DFT results

[RPBE] Hf3PSe3 [#214], (100) facet, slab: large: adsorption energy of NH3 by RPBE = -0.81 eV
[RPBE] V3GaO9 [#15], (100) facet (remark: relaxed again to a volume 10% larger than its try's): adsorption energy of NH3 by RPBE = -1.48 eV